Computed values

At the r2SCAN+U level, chromium antimonate in No. 109 shows a calculated density of 6.08 g/cm^3 and a formation energy ΔE_cp relative to the most competing phases of -120 meV per atom.